Calculated properties

InGaZnO4 quenched into the amorphous state at 270 K ps⁻¹, O atom (bonded to 1 Ga and 3 Zn at 1.87 to 2.12 Å), defect-free, quenched sample 3 / LAK on r2SCAN geometries (remark: such values missed their lab check; a learned potential made the glass) / ¹⁷O NMR quadrupolar coupling parameter C_Q 1.94 MHz
α-quartz SiO2 (space group P3221), interstitial B, charge -1 / r2SCAN (remark: such values missed their lab check; the frozen core may make Si's shifts 10 to 20% too large) / ΔE_B(Si 2p) w.r.t. perfect bulk (initial-state approx., 1 atom, 2.3 Å from defect center) -1.91 eV / initial-state Si 2p ΔBE referenced to the defect-free host (1 atom, distance to defect center 2.4 Å, algebraic minimum over 2 nonequivalent sites at that distance) -1.70 eV / initial-state ΔE_B(Si 2p) w.r.t. perfect crystal (one atom at r = 2.4 Å from defect center, higher-valued of 2 site types at this r) -1.02 eV / ΔE_B(Si 2p) w.r.t. perfect bulk (initial-state approx., 1 atom, 3.5 Å from defect center) -0.94 eV / ΔE_B(Si 2p) w.r.t. perfect bulk (initial-state approx., 1 atom, 5.5 Å from defect center) -1.17 eV